First-principles data

compound	space group	system	functional	median free path (heat carriers) [nm]	median speed (heat carriers) [km/s]	median lifetime (heat carriers) [ps]
Ga₈As₇N	F4̄3m, no. 216	temperature: 300 K	r2SCAN meta-GGA	140	2.5	61
BaGa₂Te₄	P4/nbm, no. 125	temperature: 600 K	r2SCAN+rVV10	19	1.5	11
Sr2PdSn2O8	C2/m	at 600 K	r2SCAN meta-GGA	36	2.9	11
Li2Ti3O7	P21/m	at 300 K	r2SCAN meta-GGA	24	3.8	5.9
Ge₃TeSe₂	P3m1, no. 156	temperature: 600 K	r2SCAN+rVV10	3.7	1.7	2.1
CaScAlSiO6	P21/c	at 300 K	r2SCAN meta-GGA	23	3.9	5.1
Ca₃Mo₂O₇	Cc, no. 9	temperature: 300 K	r2SCAN+U	42	3.5	11
TaMnFeSn	F4̄3m, no. 216	temperature: 300 K	r2SCAN meta-GGA	40	2.4	17